At the DFT-r2SCAN level, a B interstitial in monoclinic Y2C3N6 (C2/m) shows a binding energy of one added B atom of -3.11 eV, a volume that one added B atom takes up of 2.6 Å³ and a change of the cell's net moment with one B atom added of 1 μB.
At the r²SCAN+rVV10 level, interstitial B in MgCdTe2 (P-4m2) shows a binding energy of one added B atom of -4.43 eV, a volume that one added B atom takes up of 20.1 Å³ and a change of the cell's net moment with one B atom added of 1 μB.